DFT results

Task: estimate the r²SCAN+rVV10 result for CoC (cobalt monocarbide) (space group P-3m1, No. 164) (remark: the magnetic order is undecided).
Answer: net moment 0.91 μB/atom

Task: estimate the r2SCAN result for CsGe2NaRb2Si2 (space group Pnma, No. 62).
Answer: net moment 0.00 μB/atom